Calculated properties

crystal, system, theory, result
gas-phase insertion ScCp2Cl + SiCl2 → Sc(SiCl3)Cp2, -, ωB97X-D3(BJ), length of the first reactant's scandium–chlorine bond undergoing reaction 2.37 Å; BO_Mayer(Sc–Cl) of the reacting bond in reactant 1 1.00; net charge on the Sc atom in reactant 1 by Hirshfeld partitioning 0.44 e
the reactant complex of the gas-phase protolysis Sc(CH3O)Cl2 + CH3OH → Sc(CH3O)2Cl + HCl, singlet, ωB97X-D3(BJ), Sc–Cl distance (bond broken in the reaction) 2.34 Å; Mayer bond order for the scandium–chlorine bond that undergoes cleavage in the reaction 0.93; H–O distance (bond broken in the reaction) 0.97 Å; Mayer bond order for the hydrogen–oxygen bond that undergoes cleavage in the reaction 0.94; scandium–oxygen distance for the bond that the reaction forms 2.18 Å; Mayer bond order (MBO) of the Sc–O bond created during the reaction 0.31